Calculated properties

crystal  symmetry  case  functional  remark  result
Nb5In (110)  P4/mmm  film thickness 9.6 Å  HSEsol+SOC  -  electronic DOS in a window of about ±0.2 eV centered on the Fermi energy 0.817 states/eV per atom
Ti5WMn4  P4/mmm  -  HSE06  doubtful: it includes the strain energy of another functional's geometry  E_form 0.51 eV/atom